[DFT-r2SCAN] ZB gallium(III) arsenide, substitutional tin impurity at the gallium site paired with a substitutional oxygen impurity at the arsenic site, charge 0 (remark: such values missed their lab check; one k-point can split like atoms by about 0.3 eV): mean initial-state As 3d binding energy shift of 3 atoms at 3.6 Å from the defect centre, relative to the pristine crystal = -0.09 eV, mean initial-state As 3d binding energy shift of 5 atoms at 3.9 Å from the defect centre, relative to the pristine crystal = 0.08 eV, mean initial-state As 3d binding energy shift of 3 atoms at 4.6 Å from the defect centre, relative to the pristine crystal = -0.02 eV